[r2SCAN] monoclinic SrCaLaBiO6(010) (Pc), top layer O, then O and SrO, from the bulk band edges: CBM depth below vacuum = 3.3 eV
[r2SCAN] monoclinic TlZnPO4(100) (P2_1), top layer Tl, then O, from the bulk band edges: CBM depth below vacuum = 2.1 eV
[HSE06] orthorhombic thallium iron sulfide TlFe2S2(041) (Cmcm), top layer Tl, then S, from the bulk band edges: CBM depth below vacuum = 3.0 eV
[r2SCAN] tetragonal TmBi2O4Cl(001) (P4/mmm), top layer half a plane of Cl, then Bi, from the bulk band edges (remark: 4f levels left out): CBM depth below vacuum = 5.0 eV
[r2SCAN] trigonal nickel manganese selenide NiMnSe2(10-12) (P-3m1), top layer Se, then NiMn, from the bulk band edges: CBM depth below vacuum = 4.6 eV
[r2SCAN] rhombohedral barium manganese iridium oxide Ba3Mn2IrO9(10-14) (R-3m), top layer half a plane of O, then Mn2O2, from the bulk band edges: CBM depth below vacuum = 5.3 eV
[HSE06] tetragonal ordered Hf0.5Ti0.5O2(001) (I4_1/a), top layer 2 O, then HfTi, from the bulk band edges: CBM depth below vacuum = 3.7 eV
[HSE06] monoclinic Na2SrMg(PO4)2(102) (C2/c), top layer Na (out of Na2SrMgO2), then O, O, O, P, NaSrMgO2 (out of Na2SrMgO2) and P, from the bulk band edges: CBM depth below vacuum = -1.4 eV